Calculated properties

| Crystal | Symmetry | Theory | Calculated electronic band gap [eV] |
|---|---|---|---|
| NiPd2Pt | No. 123 | DFT-HSE06 | 0.00 |